DFT results

## AlInO₃ (R3), Si_Al defect (site 2 of 2), on 1 of 8 sublattice sites
PET-OMat-S (machine-learned potential) results
substitution energy: 1.59 eV

## PtV₇ (Im3̄m), Fe_Pt defect, on 1 of 4 sublattice sites
DFT (r2SCAN) results
substitution energy: 1.43 eV

## AgInNi₄ (F4̄3m), Co_Ni defect, on 1 of 16 sublattice sites
optB88-vdW results
remark: doubtful: it includes the strain energy of another functional's geometry
substitution energy: 0.35 eV

## Al₂BInP₄ (Amm2), Ge_B defect, on 1 of 4 sublattice sites
rMS-RPBEl results
remark: doubtful: it includes the strain energy of another functional's geometry
substitution energy: -0.76 eV

## Zn2SiO4 (I-42d), Zr substituting for Zn, 1 in 8
SOGGA results
substitution energy: -1.49 eV

## Ge₄Sn₃ (P1̄), Sb_Sn defect (site 3 of 3), on 1 of 12 sublattice sites
DFT (LDA) results
remark: doubtful: it includes the strain energy of another functional's geometry
substitution energy: 0.58 eV

## MgNi₂Sb₂Ti (I4̄2d), Co_Ni defect, on 1 of 8 sublattice sites
BEEF-vdW results
remark: doubtful: it includes the strain energy of another functional's geometry
substitution energy: 0.42 eV

## Ir₄La₂Sb₃Sc (C222), Pd_Ir defect (site 1 of 3), on 1 of 12 sublattice sites
DFT-PBEsol results
substitution energy: -0.50 eV